Calculated properties

DFT-r2SCAN gives rhombohedral Cl18K2Nb6Sr in R-3 an energy spacing of the two uppermost valence bands of 0.90 eV.

r2SCAN+rVV10 predicts that monoclinic La2S6TbTl3 in C2/m has an energy spacing of the two uppermost valence bands of 1.04 eV.